Relaxed structures from a DFT study of these cases:
- an O vacancy with added N near the interface of nitrided SiO2 on the polar faces of 4H-SiC
- an O vacancy near the interface of nitrided SiO2 on the polar faces of 4H-SiC

They can include metastable forms and reference structures, such as a clean host or a free molecule. Learned potentials proposed many of the starting structures, and made any amorphous part.

A periodic cell (C83H3N14O61Si122, charge +1), relaxed in r2SCAN:
283
Lattice="11.0972 0 0 -0.4268 11.089 0 -0.4669 -0.38 26.8402" pbc="T T T"
C 7.986 0.704 0.543
C 2.024 2.062 0.72
C 3.284 7.291 0.697
C 0.205 7.951 0.691
C 10.127 2.942 0.8
C 6.339 6.517 0.759
N 5.002 1.379 0.929
C 1.212 5.061 0.871
N 8.372 8.788 0.893
N 5.402 9.569 0.872
N 2.446 10.252 0.948
N 10.54 10.973 0.904
N 7.091 3.61 0.977
N 4.189 4.286 0.98
N 9.247 5.826 1.014
Si 9.726 1.138 1.307
Si 6.678 1.904 1.348
Si 5.024 7.855 1.279
Si 1.99 8.553 1.333
Si 10.043 9.291 1.297
Si 7.101 10.011 1.252
Si 1.573 0.327 1.361
Si 3.753 2.59 1.364
Si 0.761 3.334 1.427
Si 8.774 4.137 1.431
Si 5.838 4.779 1.436
Si 2.941 5.517 1.428
Si 8.046 7.078 1.406
Si 4.135 10.76 1.362
Si -0.162 6.252 1.468
C 9.679 1.135 3.219
C 6.705 1.858 3.246
C 4.989 7.775 3.201
C 1.987 8.499 3.235
C 10.121 9.241 3.217
C 7.124 10.031 3.189
C 1.572 0.38 3.256
C 3.707 2.593 3.265
C 0.74 3.335 3.299
C 8.827 4.09 3.303
C 5.851 4.83 3.307
C 2.877 5.566 3.3
C -0.124 6.29 3.324
C 7.976 7.059 3.285
C 4.136 10.735 3.254
Si 8.832 10.488 3.845
Si 6.27 0.141 3.876
Si 3.281 0.871 3.893
Si 0.295 1.606 3.885
Si 8.402 2.354 3.887
Si 5.42 3.091 3.897
Si 2.448 3.831 3.913
Si 10.542 4.563 3.922
Si 7.552 5.33 3.92
Si 4.578 6.065 3.904
Si 1.586 6.789 3.909
Si 9.686 7.541 3.907
Si 6.694 8.299 3.857
Si 3.705 9.007 3.862
Si 0.717 9.741 3.875
C 6.267 0.138 5.785
C 3.281 0.874 5.795
C 0.293 1.609 5.786
C 8.405 2.352 5.789
C 5.423 3.095 5.792
C 2.44 3.836 5.803
C 10.543 4.571 5.808
C 7.551 5.326 5.807
C 4.572 6.065 5.797
C 1.582 6.793 5.804
C 9.684 7.54 5.801
C 6.688 8.283 5.772
C 3.704 9.005 5.776
C 0.72 9.739 5.781
C 8.829 10.481 5.761
Si 1.573 0.371 6.401
Si 9.683 1.111 6.386
Si 6.696 1.861 6.406
Si 3.718 2.602 6.409
Si 0.73 3.337 6.406
Si 8.827 4.087 6.4
Si 5.844 4.827 6.415
Si 2.868 5.565 6.415
Si -0.131 6.306 6.411
Si 7.972 7.053 6.413
Si 4.987 7.785 6.414
Si 2.002 8.515 6.421
Si 10.112 9.261 6.411
Si 7.119 9.998 6.398
Si 4.132 10.728 6.41
C 1.573 0.368 8.298
C 9.679 1.109 8.286
C 6.692 1.866 8.305
C 3.72 2.606 8.294
C 0.729 3.338 8.299
C 8.821 4.094 8.284
C 5.839 4.825 8.309
C 2.868 5.563 8.302
C -0.136 6.31 8.295
C 7.973 7.049 8.312
C 4.984 7.779 8.312
C 1.998 8.515 8.328
C 10.112 9.265 8.322
C 7.117 9.993 8.304
C 4.128 10.727 8.315
Si -0.124 -0.104 8.932
Si 7.962 0.628 8.903
Si 4.979 1.366 8.932
Si 2.026 2.083 8.899
Si 10.09 2.851 8.851
Si 7.12 3.599 8.925
Si 4.136 4.329 8.946
Si 1.157 5.094 8.901
Si 9.262 5.815 8.927
Si 6.264 6.55 8.941
Si 8.404 8.772 8.942
Si 5.408 9.495 8.946
Si 3.28 7.281 8.957
Si 0.289 8.022 8.957
Si 2.42 10.236 8.964
C 10.077 2.851 10.731
C 7.949 0.631 10.83
C 4.972 1.365 10.829
C 2.036 2.069 10.768
C 7.129 3.603 10.824
C 1.156 5.092 10.773
C 9.268 5.812 10.83
C 6.27 6.549 10.841
C 8.408 8.781 10.842
C -0.131 -0.085 10.906
C 4.141 4.33 10.859
C 3.271 7.273 10.866
C 0.274 8.02 10.87
C 5.406 9.486 10.852
C 2.406 10.235 10.884
Si 0.734 3.325 11.197
Si 9.652 1.155 11.252
Si 6.662 1.887 11.416
Si 8.848 4.093 11.423
Si 7.982 7.048 11.443
Si 3.699 2.606 11.471
Si 5.856 4.83 11.477
Si 2.842 5.544 11.495
Si -0.123 6.273 11.497
Si 4.977 7.751 11.497
Si 1.98 8.495 11.502
Si 10.106 9.262 11.504
Si 7.11 9.984 11.466
Si 4.131 10.726 11.472
Si 1.593 0.409 11.551
C 0.717 3.28 12.926
C 6.651 1.882 13.281
C 8.909 4.074 13.333
C 8.002 7.057 13.312
C 7.123 10.007 13.347
C 3.692 2.613 13.385
C 5.906 4.834 13.391
C 2.831 5.503 13.426
C -0.118 6.232 13.448
C 4.967 7.72 13.418
C 1.973 8.479 13.386
C 10.132 9.274 13.402
C 4.149 10.71 13.363
C 1.608 0.411 13.542
Si 8.314 2.434 13.826
Si 2.229 3.749 13.905
Si -0.354 4.376 13.933
Si 7.656 5.341 13.933
Si 3.686 8.979 13.945
Si 6.268 0.151 13.952
Si 3.361 0.886 14.037
C 9.754 1.137 14.037
Si 5.413 3.141 13.997
Si 9.694 7.544 13.978
Si 6.692 8.252 13.983
Si 0.433 1.848 14.074
Si 4.553 5.963 14.06
Si 1.575 6.725 14.1
Si 0.733 9.728 14.107
Si 8.813 10.403 14.068
N 8.89 1.73 15.242
C 0.832 3.357 15.255
O 7.982 5.409 15.543
H 6.699 8.235 15.461
O 3.489 8.943 15.566
N 6.356 0.406 15.687
O 3.704 0.984 15.651
O 4.565 5.666 15.696
N 9.544 7.72 15.684
O 8.462 10.313 15.694
N 5.46 3.106 15.754
N 0.741 9.409 15.847
N 1.647 6.777 15.872
Si 8.016 0.536 16.175
Si 5.132 1.468 16.314
H 0.854 3.372 16.343
Si 2.144 8.419 16.319
Si 9.016 6.277 16.452
Si 5.043 4.495 16.742
O 10.385 5.401 16.724
Si -0.617 8.745 16.731
Si 0.636 6.226 17.201
O 7.977 0.882 17.724
O 6.144 5.174 17.723
O 0.05 7.652 17.741
O 3.936 3.912 17.809
O 8.249 6.746 17.759
O 2.62 8.38 17.836
O 4.979 1.529 17.925
O 9.786 9.652 17.875
Si 6.893 6.355 18.537
O 1.188 5.635 18.626
O 5.98 7.686 18.666
O 0.301 0.641 18.825
Si 4.022 2.581 18.752
O 2.546 1.956 18.92
Si 7.647 0.406 19.242
Si 10.031 10.468 19.243
O 2.085 10.399 19.349
O 6.058 10.353 19.264
Si 2.494 8.838 19.369
Si 1.749 0.724 19.555
Si 5.567 8.856 19.717
O 9.019 -0.217 19.783
O 7.446 5.831 19.952
Si 0.702 6.366 20.041
O 3.98 8.789 19.99
O 7.416 1.754 20.093
O 10.159 6.216 20.119
O 1.457 7.825 20.105
O 4.612 2.818 20.224
O -0.367 9.816 20.586
O 8.937 3.891 20.837
Si 8.821 5.52 20.756
O 6.275 8.475 21.109
O 1.465 0.86 21.157
Si 7.92 2.715 21.316
O 1.204 5.641 21.403
Si 5.13 2.627 21.742
Si 0.234 10.694 21.839
O 6.552 3.397 21.877
O 5.447 1.083 22.144
O 8.591 6.113 22.231
O 7.645 10.417 22.156
O 8.637 1.841 22.479
Si 6.636 9.211 22.486
O 10.556 0.106 22.772
O 3.996 3.129 22.762
O 1.271 9.911 22.807
Si 8.992 0.345 22.995
Si 1.304 5.78 23.007
O 5.335 9.816 23.222
O 2.359 6.922 23.446
O 7.341 8.151 23.434
Si 5.293 0.238 23.519
Si 7.736 6.6 23.492
O 1.838 4.373 23.567
O 6.403 5.697 23.67
O -0.089 6.133 23.738
O 3.734 0.222 23.864
Si 3.194 3.664 24.049
Si 2.05 10.359 24.164
O 8.64 0.026 24.563
O 4.599 7.318 24.707
O 6.149 0.866 24.766
O 4.207 4.68 24.797
Si 5.305 5.861 24.834
O 8.638 6.538 24.813
Si 3.001 7.524 24.793
O 2.584 9.06 24.939
O 1.519 0.132 25.133
O 2.66 2.531 25.077
Si 10.129 6.055 25.094
O -0.049 2.162 25.212
O 8.271 2.375 25.348
Si 7.608 0.87 25.502
O 9.987 4.474 25.467
Si 1.429 1.655 25.68
Si 9.737 2.915 25.819
O 2.525 6.703 26.122
O -0.288 7.148 26.124
O 6.142 5.863 26.213
H 0.789 4.686 26.62

A periodic cell (C83H3N14O61Si122, net moment 1 μB), relaxed in r2SCAN:
283
Lattice="11.0972 0 0 -0.4268 11.089 0 -0.4669 -0.38 26.8402" pbc="T T T"
C 7.987 0.703 0.541
C 2.028 2.06 0.712
C 3.288 7.288 0.69
C 0.21 7.948 0.681
C 10.132 2.939 0.793
C 6.343 6.515 0.751
N 5.006 1.378 0.919
C 1.217 5.058 0.86
N 8.376 8.787 0.881
N 5.407 9.566 0.861
N 2.451 10.25 0.938
N 10.545 10.971 0.893
N 7.096 3.608 0.966
N 4.194 4.285 0.969
N 9.252 5.824 1
Si 7.105 10.008 1.249
Si 9.731 1.135 1.304
Si 6.682 1.903 1.347
Si 5.029 7.853 1.276
Si 1.995 8.551 1.327
Si 10.048 9.289 1.29
Si 1.578 0.324 1.357
Si 3.759 2.589 1.358
Si 0.766 3.333 1.422
Si 8.778 4.136 1.425
Si 5.843 4.777 1.431
Si 2.946 5.515 1.423
Si 8.051 7.076 1.398
Si 4.14 10.758 1.357
Si -0.156 6.25 1.461
C 1.579 0.378 3.246
C 9.685 1.134 3.208
C 6.71 1.857 3.237
C 4.994 7.773 3.193
C 1.994 8.497 3.225
C 10.127 9.239 3.205
C 7.13 10.029 3.179
C 4.143 10.733 3.244
C 3.714 2.592 3.254
C 0.747 3.335 3.288
C 8.833 4.089 3.293
C 5.856 4.829 3.297
C 2.883 5.564 3.291
C -0.117 6.288 3.312
C 7.982 7.058 3.272
Si 8.839 10.487 3.838
Si 6.277 0.14 3.872
Si 3.289 0.87 3.886
Si 0.301 1.605 3.879
Si 8.408 2.353 3.882
Si 5.426 3.091 3.893
Si 2.455 3.83 3.908
Si 10.549 4.562 3.917
Si 7.557 5.329 3.915
Si 4.584 6.064 3.901
Si 1.592 6.787 3.904
Si 9.692 7.538 3.9
Si 6.7 8.297 3.853
Si 3.711 9.007 3.859
Si 0.723 9.739 3.869
C 8.837 10.479 5.745
C 6.276 0.138 5.774
C 3.292 0.874 5.781
C 0.302 1.608 5.77
C 8.413 2.352 5.774
C 5.431 3.096 5.781
C 2.449 3.836 5.791
C 10.55 4.57 5.797
C 7.557 5.326 5.795
C 4.58 6.064 5.79
C 1.589 6.792 5.795
C 9.69 7.535 5.787
C 6.695 8.281 5.761
C 3.712 9.005 5.769
C 0.728 9.738 5.768
Si 1.584 0.373 6.391
Si 9.691 1.11 6.382
Si 6.706 1.863 6.403
Si 3.727 2.601 6.407
Si 0.739 3.335 6.4
Si 8.833 4.086 6.396
Si 5.852 4.825 6.414
Si 2.875 5.564 6.413
Si -0.125 6.304 6.408
Si 7.979 7.051 6.41
Si 4.995 7.785 6.411
Si 2.008 8.516 6.418
Si 10.118 9.257 6.402
Si 7.129 9.996 6.393
Si 4.142 10.73 6.407
C 1.588 0.371 8.273
C 9.691 1.105 8.263
C 6.703 1.869 8.291
C 3.731 2.606 8.288
C 0.74 3.337 8.28
C 8.827 4.093 8.268
C 5.848 4.825 8.304
C 2.875 5.564 8.295
C -0.129 6.308 8.289
C 7.982 7.048 8.305
C 4.992 7.78 8.305
C 2.005 8.516 8.319
C 10.119 9.259 8.296
C 7.127 9.991 8.286
C 4.14 10.729 8.307
Si 10.098 2.846 8.846
Si -0.109 -0.109 8.918
Si 7.976 0.628 8.903
Si 4.996 1.369 8.933
Si 2.032 2.083 8.891
Si 7.132 3.596 8.924
Si 4.145 4.33 8.943
Si 1.163 5.089 8.898
Si 9.269 5.808 8.926
Si 6.273 6.551 8.938
Si 8.413 8.775 8.934
Si 5.421 9.498 8.943
Si 3.287 7.284 8.953
Si 0.292 8.025 8.952
Si 2.429 10.241 8.957
C 10.089 2.851 10.695
C -0.097 -0.107 10.824
C 7.961 0.63 10.793
C 4.991 1.372 10.831
C 2.042 2.073 10.759
C 7.142 3.601 10.823
C 1.163 5.092 10.768
C 9.273 5.807 10.829
C 6.277 6.551 10.836
C 8.416 8.786 10.833
C 5.416 9.489 10.847
C 4.15 4.333 10.853
C 3.278 7.277 10.859
C 0.279 8.021 10.864
C 2.42 10.239 10.875
Si 0.724 3.32 11.193
Si 9.691 1.134 11.325
Si 6.698 1.878 11.427
Si 8.87 4.071 11.429
Si 7.993 7.053 11.436
Si 1.584 0.407 11.528
Si 3.707 2.606 11.464
Si 5.868 4.828 11.473
Si 2.848 5.547 11.486
Si -0.118 6.277 11.49
Si 4.985 7.757 11.49
Si 1.984 8.503 11.493
Si 10.116 9.286 11.488
Si 7.125 10.006 11.458
Si 4.141 10.731 11.466
C 0.709 3.284 12.926
C 6.686 1.886 13.303
C 8.005 7.066 13.304
C 7.126 10.027 13.345
C 3.698 2.621 13.376
C 8.914 4.068 13.35
C 5.911 4.839 13.389
C 2.834 5.513 13.417
C -0.118 6.254 13.442
C 4.971 7.73 13.413
C 1.971 8.493 13.38
C 10.118 9.318 13.403
C 4.146 10.721 13.359
C 1.592 0.431 13.53
Si 8.367 2.409 13.916
Si 2.23 3.757 13.895
Si -0.354 4.393 13.929
Si 7.665 5.343 13.924
Si 3.687 8.991 13.937
Si 6.268 0.163 13.956
Si 3.346 0.897 14.02
Si 5.428 3.138 13.991
Si 9.69 7.577 13.966
Si 6.7 8.27 13.972
Si 0.406 1.868 14.1
Si 4.557 5.969 14.051
Si 1.576 6.737 14.086
Si 0.724 9.751 14.094
Si 8.801 10.476 14.098
C 9.728 1.204 14.24
C 0.854 3.392 15.254
N 8.845 1.818 15.453
O 7.963 5.434 15.542
H 6.699 8.241 15.45
O 3.669 0.991 15.642
O 3.488 8.947 15.562
N 6.32 0.404 15.698
O 4.557 5.673 15.692
N 9.537 7.74 15.678
O 8.399 10.325 15.722
N 5.432 3.106 15.755
N 0.737 9.426 15.842
N 1.642 6.792 15.867
Si 7.97 0.552 16.233
Si 5.097 1.467 16.305
H 0.884 3.422 16.342
Si 2.138 8.434 16.308
Si 9.001 6.299 16.441
Si 5.026 4.495 16.732
O 10.367 5.421 16.724
Si -0.621 8.762 16.721
Si 0.623 6.24 17.183
O 6.128 5.174 17.718
O 0.043 7.666 17.735
O 7.878 0.814 17.797
O 3.924 3.92 17.818
O 8.231 6.763 17.756
O 2.608 8.41 17.833
O 4.935 1.521 17.92
O 9.787 9.665 17.875
Si 6.885 6.344 18.533
O 1.177 5.641 18.611
O 5.968 7.67 18.711
Si 4.009 2.586 18.753
O 0.288 0.647 18.855
O 2.532 1.974 18.966
Si 7.618 0.364 19.314
Si 10.021 10.464 19.251
Si 2.474 8.84 19.37
O 6.023 10.324 19.384
O 2.084 10.409 19.381
Si 1.737 0.731 19.581
O 9.011 -0.25 19.818
Si 5.536 8.814 19.776
O 7.445 5.794 19.938
Si 0.69 6.362 20.025
O 3.946 8.748 20.02
O 10.149 6.2 20.117
O 1.43 7.826 20.098
O 7.414 1.728 20.152
O 4.631 2.817 20.218
O -0.366 9.802 20.588
Si 8.813 5.511 20.758
O 8.933 3.884 20.884
O 1.442 0.856 21.186
O 6.229 8.415 21.174
Si 7.92 2.702 21.355
O 1.201 5.639 21.389
Si 5.128 2.616 21.741
Si 0.223 10.673 21.847
O 6.548 3.381 21.914
O 5.433 1.07 22.149
O 8.575 6.144 22.218
O 7.608 10.405 22.171
O 8.646 1.824 22.511
Si 6.61 9.193 22.523
O 3.981 3.118 22.748
O 10.536 0.053 22.785
O 1.269 9.896 22.811
Si 8.977 0.318 23.009
Si 1.297 5.778 22.992
O 5.314 9.809 23.257
O 2.349 6.921 23.438
Si 5.282 0.239 23.531
Si 7.732 6.602 23.496
O 7.338 8.156 23.482
O 1.832 4.372 23.555
O 6.4 5.694 23.661
O -0.097 6.127 23.724
O 3.723 0.225 23.874
Si 3.186 3.657 24.037
Si 2.045 10.352 24.166
O 8.625 0.003 24.577
O 4.593 7.31 24.686
O 6.144 0.874 24.77
O 4.204 4.671 24.78
Si 5.3 5.854 24.824
O 8.638 6.514 24.812
Si 2.997 7.518 24.785
O 2.585 9.053 24.938
O 1.511 0.124 25.132
O 2.651 2.527 25.065
Si 10.133 6.045 25.089
O -0.052 2.148 25.202
O 8.273 2.366 25.342
Si 7.602 0.865 25.51
O 9.997 4.462 25.454
Si 1.425 1.648 25.678
Si 9.739 2.906 25.815
O 2.531 6.694 26.113
O -0.283 7.144 26.11
O 6.135 5.861 26.202
H 0.797 4.683 26.61

A periodic cell (C83H3N14O61Si122, charge +1), relaxed in r2SCAN:
283
Lattice="11.0972 0 0 -0.4268 11.089 0 -0.4669 -0.38 26.8402" pbc="T T T"
C 7.987 0.707 0.548
C 2.027 2.063 0.717
C 3.286 7.291 0.692
C 0.208 7.951 0.683
C 10.131 2.943 0.799
C 6.342 6.518 0.754
N 5.006 1.383 0.927
C 1.217 5.061 0.869
N 8.375 8.79 0.89
N 5.406 9.572 0.868
N 2.45 10.255 0.946
N 10.544 10.975 0.903
N 7.096 3.613 0.977
N 4.194 4.289 0.978
N 9.252 5.827 1.01
Si 7.105 10.014 1.249
Si 9.729 1.14 1.307
Si 6.682 1.907 1.349
Si 5.028 7.856 1.272
Si 1.994 8.555 1.326
Si 10.047 9.293 1.291
Si 1.577 0.33 1.359
Si 3.757 2.593 1.359
Si 0.765 3.335 1.425
Si 8.779 4.139 1.429
Si 5.843 4.782 1.436
Si 2.946 5.519 1.425
Si 8.05 7.08 1.4
Si 4.139 10.764 1.357
Si -0.157 6.253 1.463
C 9.685 1.14 3.217
C 6.71 1.863 3.246
C 4.994 7.777 3.196
C 1.992 8.502 3.23
C 10.126 9.244 3.213
C 7.13 10.034 3.185
C 4.142 10.74 3.249
C 1.578 0.385 3.253
C 3.712 2.597 3.262
C 0.746 3.339 3.298
C 8.833 4.093 3.302
C 5.856 4.833 3.307
C 2.882 5.568 3.298
C -0.118 6.291 3.319
C 7.982 7.061 3.28
Si 8.838 10.494 3.841
Si 6.277 0.146 3.871
Si 3.287 0.876 3.887
Si 0.3 1.611 3.884
Si 8.408 2.359 3.887
Si 5.424 3.095 3.897
Si 2.453 3.834 3.913
Si 10.548 4.566 3.921
Si 7.559 5.332 3.919
Si 4.582 6.068 3.902
Si 1.592 6.791 3.903
Si 9.692 7.542 3.901
Si 6.7 8.302 3.85
Si 3.711 9.011 3.854
Si 0.723 9.746 3.869
C 6.276 0.145 5.777
C 3.29 0.881 5.789
C 0.3 1.617 5.786
C 8.411 2.358 5.787
C 5.426 3.099 5.793
C 2.445 3.841 5.806
C 10.55 4.574 5.81
C 7.56 5.327 5.808
C 4.577 6.068 5.798
C 1.588 6.797 5.801
C 9.692 7.54 5.795
C 6.697 8.288 5.763
C 3.713 9.011 5.767
C 0.729 9.749 5.775
C 8.838 10.491 5.756
Si 1.585 0.384 6.396
Si 9.689 1.123 6.393
Si 6.704 1.867 6.405
Si 3.722 2.606 6.413
Si 0.736 3.343 6.41
Si 8.837 4.087 6.409
Si 5.852 4.83 6.413
Si 2.871 5.569 6.416
Si -0.123 6.308 6.41
Si 7.979 7.056 6.406
Si 4.996 7.792 6.403
Si 2.01 8.523 6.405
Si 10.118 9.265 6.396
Si 7.128 10.005 6.39
Si 4.143 10.736 6.398
C 1.589 0.387 8.296
C 9.691 1.124 8.29
C 6.701 1.873 8.3
C 3.722 2.611 8.309
C 0.736 3.347 8.307
C 8.836 4.092 8.297
C 5.849 4.829 8.307
C 2.869 5.568 8.312
C -0.124 6.311 8.303
C 7.981 7.054 8.304
C 4.994 7.787 8.299
C 2.008 8.525 8.308
C 10.119 9.268 8.293
C 7.126 10.002 8.289
C 4.143 10.738 8.302
Si -0.117 -0.102 8.911
Si 7.976 0.636 8.912
Si 4.997 1.375 8.931
Si 2.019 2.107 8.915
Si 10.113 2.856 8.897
Si 7.131 3.601 8.927
Si 4.149 4.336 8.941
Si 1.159 5.085 8.918
Si 9.265 5.819 8.923
Si 6.272 6.557 8.931
Si 3.291 7.295 8.935
Si 0.296 8.036 8.929
Si 8.41 8.782 8.923
Si 5.421 9.504 8.931
Si 2.438 10.244 8.931
C -0.111 -0.095 10.817
C 7.965 0.638 10.807
C 4.993 1.376 10.832
C 2.019 2.108 10.829
C 10.118 2.857 10.791
C 7.139 3.608 10.825
C 1.158 5.093 10.829
C 9.269 5.821 10.824
C 6.272 6.557 10.832
C 3.283 7.293 10.84
C 0.287 8.04 10.837
C 8.411 8.792 10.821
C 5.412 9.495 10.836
C 4.152 4.339 10.853
C 2.439 10.234 10.853
Si 0.73 3.362 11.332
Si 1.602 0.373 11.436
Si 9.672 1.126 11.375
Si 6.702 1.888 11.45
Si 8.851 4.092 11.433
Si 7.982 7.065 11.428
Si 7.112 10.004 11.448
Si 3.727 2.612 11.458
Si 5.871 4.836 11.473
Si 2.871 5.577 11.458
Si -0.134 6.322 11.46
Si 4.988 7.767 11.484
Si 1.989 8.502 11.475
Si 10.112 9.283 11.461
Si 4.153 10.738 11.465
C 0.71 3.229 13.22
C 9.649 1.105 13.265
C 6.703 1.9 13.305
C 8.879 4.086 13.339
C 7.984 7.075 13.292
C 7.088 10.007 13.33
C 3.724 2.613 13.377
C 5.902 4.844 13.389
C 2.855 5.561 13.368
C -0.13 6.323 13.392
C 4.965 7.739 13.409
C 1.976 8.48 13.359
C 10.105 9.316 13.37
C 4.143 10.727 13.355
C 1.62 0.346 13.49
Si 0.252 1.51 13.582
Si 2.43 3.845 13.854
Si 10.577 4.587 13.874
Si 7.638 5.359 13.929
Si 3.687 8.997 13.935
Si 6.273 0.185 13.974
Si 3.361 0.888 14.028
Si 8.418 2.388 14.021
Si 5.476 3.134 14.013
Si 9.646 7.615 13.956
Si 6.686 8.279 13.975
Si 8.762 10.509 13.962
Si 4.577 5.993 14.055
Si 1.574 6.751 14.081
Si 0.711 9.683 14.076
C 0.847 3.743 14.837
O 7.928 5.492 15.534
H 6.7 8.265 15.454
O 3.646 0.985 15.641
N 8.545 2.272 15.648
H 0.59 2.97 15.572
O 3.476 8.952 15.553
O 8.562 10.68 15.579
N 6.328 0.428 15.697
O 4.523 5.674 15.683
N 9.493 7.788 15.664
N 5.362 3.117 15.756
N 1.634 6.795 15.847
N 0.731 9.422 15.814
Si 8.003 0.819 16.213
Si 5.093 1.465 16.31
Si 2.132 8.437 16.308
Si 8.974 6.333 16.439
O 10.357 5.447 16.646
Si 5.006 4.503 16.745
Si 10.456 8.791 16.707
Si 0.604 6.252 17.17
O 6.115 5.203 17.698
O 0.021 7.679 17.702
O 7.91 0.717 17.797
O 3.913 3.931 17.837
O 8.231 6.776 17.768
O 2.59 8.409 17.827
O 9.768 9.694 17.848
O 4.918 1.524 17.919
Si 6.877 6.352 18.543
O 1.144 5.645 18.59
O 5.966 7.677 18.722
Si 3.998 2.586 18.766
O 0.277 0.647 18.851
O 2.519 1.975 18.965
Si 7.622 0.34 19.316
Si 10.009 10.464 19.25
Si 2.461 8.84 19.372
O 6.003 10.325 19.418
O 2.077 10.41 19.367
Si 1.724 0.73 19.584
Si 5.524 8.814 19.795
O 8.577 10.802 19.847
O 7.437 5.776 19.933
Si 0.674 6.355 20.025
O 3.93 8.736 20.017
O 7.428 1.719 20.139
O 10.137 6.194 20.11
O 1.412 7.819 20.078
O 4.626 2.807 20.226
O -0.355 9.792 20.57
Si 8.803 5.503 20.763
O 8.934 3.88 20.892
O 1.432 0.848 21.186
O 6.202 8.4 21.196
Si 7.925 2.688 21.35
O 1.196 5.638 21.385
Si 5.13 2.605 21.748
Si 0.218 10.657 21.843
O 6.553 3.366 21.91
O 5.429 1.058 22.155
O 8.565 6.155 22.213
O 7.578 10.402 22.187
O 8.653 1.813 22.506
Si 6.589 9.184 22.541
O 10.523 0.017 22.779
O 3.988 3.112 22.758
O 1.27 9.891 22.81
Si 8.968 0.305 23.01
Si 1.298 5.774 22.991
O 5.292 9.798 23.277
O 2.351 6.916 23.438
Si 5.274 0.233 23.54
O 1.834 4.367 23.548
Si 7.726 6.6 23.5
O 7.325 8.152 23.499
O 6.397 5.688 23.666
O -0.095 6.124 23.724
O 3.715 0.229 23.886
Si 3.186 3.655 24.04
Si 2.039 10.35 24.169
O 8.628 0.006 24.584
O 4.591 7.306 24.701
O 6.141 0.87 24.777
O 4.199 4.67 24.79
Si 5.298 5.85 24.829
O 8.637 6.508 24.812
Si 2.994 7.515 24.787
O 2.578 9.05 24.942
O 1.504 0.12 25.138
O 2.646 2.529 25.072
Si 10.133 6.045 25.088
O -0.057 2.146 25.208
O 8.268 2.371 25.351
Si 7.601 0.868 25.508
O 10.002 4.465 25.466
Si 1.422 1.647 25.677
Si 9.737 2.908 25.816
O 2.523 6.694 26.119
O -0.288 7.145 26.116
O 6.136 5.854 26.209
H 0.796 4.685 26.619
